First-principles data

GGA-PBE run on CdZnSSe [P3m1], S-site N (NS), ε_biaxial = -1%, strain plane (0001) in the ordered-cell basis, doping level 1/9 (remark: doubtful) finished: net spin moment of the cell = 0.384 μB, largest spin moment on one atom = 0.069 μB
LDA run on ZnCdTi2O6 [R3], neutral Zn vacancy defect (VZn), calculated in a cell of 40 atoms finished: net spin moment of the cell = 1.996 μB, largest spin moment on one atom = 0.131 μB
r2SCAN+rVV10 run on MoWSSe3 [P3m1], neutral S-on-W antisite (SW), calculated in a cell of 24 atoms (remark: doubtful: the moment doesn't fit the electron count, so bands are partly filled on this k-mesh) finished: net spin moment of the cell = 0.875 μB, largest spin moment on one atom = 0.119 μB
GGA-PBE run on caesium calcium chloride [Cmmm], neutral Ca vacancy defect (VCa), biaxially strained by -1.5% in the (110) plane (ordered-cell indices), supercell of 30 atoms finished: net spin moment of the cell = 2 μB, largest spin moment on one atom = 0.210 μB
GGA-PBE run on W4SeTe7 [P3m1], neutral W vacancy (site 4 of 4), 36-atom cell (remark: doubtful) finished: net spin moment of the cell = 0.339 μB, largest spin moment on one atom = 0.096 μB
r2SCAN+rVV10 run on Na4Cl3Br [Immm], Cl-site Se (SeCl) (site 1 of 2), 8.33% Se doping, -0.75% biaxial strain in the (100) plane finished: net spin moment of the cell = 1 μB, largest spin moment on one atom = 0.494 μB
GGA-PBE run on InAlSb2 [R3m], neutral Al vacancy defect (VAl), calculated in a cell of 28 atoms (remark: doubtful: the moment doesn't fit the electron count, so bands are partly filled on this k-mesh) finished: net spin moment of the cell = 0.763 μB, largest spin moment on one atom = 0.134 μB
RPBE run on Cu2InAlO4 [R-3m], In-site Pb (PbIn), 1 of 4 replaced (remark: doubtful) finished: net spin moment of the cell = 0.116 μB, largest spin moment on one atom = 0.021 μB